DFT results

compound	symmetry	case	functional	remark	result
Ni₃Ir₃Mo₂	P-6m2	-	DFT (LDA)	doubtful: it includes the strain energy of another functional's geometry	formation energy per atom -0.2 eV atom⁻¹
Ga₂CuIr₂FeTi₂	P-4m2	(001) in-plane biaxial strain of -1%	AM05	-	theoretical VBM–CBM gap 0.0 eV
Pt₄Pd₄Mg	I4/mmm	-	PET-OMat-S (machine-learned potential)	-	formation energy per atom -0.3 eV atom⁻¹
Sn₂PbSrO₆	I-42m	(100) in-plane biaxial strain of +3%	LAK	-	electron band mass 0.39 mₑ